We ran HSE06 on an As dangling bond (backed by one As, one Ga and one In) with Se in place of the As near the interface of Al2O3 on As-terminated In0.5Ga0.5As(001) (0.9 Å into the In0.5Ga0.5As from interface 1, the upper As-terminated (001) face of In0.5Ga0.5As against Al2O3) (remark: one site in one model; shallow levels aren't counted; includes a wider rearrangement of the stack) and found that its lowest-energy charge state with the Fermi level at the In$_{0.5}$Ga$_{0.5}$As valence band edge is 0.00 e and its thermodynamically stable charge state at E$_F$ = E$_{CBM}$ in In$_{0.5}$Ga$_{0.5}$As is -2 e.